- monoclinic (P21/c) ZrO2 with Gd on 12.5% of the cation sites and Nb on 12.5% of the cation sites, stress-free, one quasi-random Zr24Gd4Nb4O64 cell: DFT (PBEsol) orientationally averaged static dielectric constant, clamped cell 22.5, minimum principal value of the static relative permittivity tensor at fixed strain 17.8, intermediate principal value of the clamped static dielectric tensor 23.6, maximum principal static dielectric constant, strain-clamped 26.1
- wurtzite-type AlN with calcium substituted on 8.33% and silicon on 8.33% of the cation sites, zero stress, one Al₄₀Ca₄Si₄N₄₈ special quasirandom structure (SQS): DFT-LDA c-axis longitudinal speed of sound under open-circuit conditions 10.30 km s⁻¹
- protolytic elimination of HBr from BBr₃ + HCl to form BBr₂Cl in the gas phase: PBE0-D3(BJ)//ωB97X-D3(BJ) (remark: the same calculation in ωB97M-V missed its lab check on activation energies) H(TS) − H(separated reactants) at 298 K on the singlet (S = 0) surface 65.6 kJ mol⁻¹
- aqueous conversion of [PbF2(H2O)] (distorted trigonal pyramidal, singlet) to [PbF2(H2O)2] (seesaw, singlet), water in the balanced reaction taken as liquid: PBE0-D3(BJ)/SMD//B3LYP-D4 with no outer waters (remark: not checked against measurements) standard free energy change ΔG° at 25 °C 9.4 kJ mol⁻¹